Task: estimate the HSE06 on r²SCAN geometries result for a Ga atom (bonded to 4 O at 1.82 to 1.85 Å) in amorphous-phase Ga₂O₃ (non-defective cell, melt-quench realization 8) (remark: such values missed their lab check; a learned potential made the glass).
Answer: ⁷¹Ga quadrupole coupling C_Q (eQV_zz/h) -12.6 MHz

Task: estimate the r²SCAN ΔSCF result for a Sr-for-Hf substitution neighboring a Sr-for-Hf substitution in ordered Hf₀.₅Zr₀.₅O₂ (Pc) (polar orthorhombic phase, Hf and Zr in alternate (001) planes, charge -2, atom: Sr with 8 O at 2.34 to 3.07 Å, part of the defect) (remark: such values missed their lab check, which had only other elements).
Answer: Sr 3d core-level binding energy shift relative to substitutional Sr on the Hf site in charge state -2 1.05 eV, initial-state Sr 3d binding-energy shift with respect to the Sr_Hf defect with charge -2 1.04 eV and final-state relaxation contribution to the Sr 3d BE shift (reference: Sr on the Hf sublattice at charge -2) 0.01 eV